DFT results

Ta [Im-3m], [100] compression with full transverse and shear relaxation / r2SCAN meta-GGA / shortest Ta-Ta distance among the unstrained crystal's neighbours, at the first peak of stress 2.86 Å / largest Ta-Ta interatomic distance at the first peak in stress, among neighbors in the unstrained structure 3.38 Å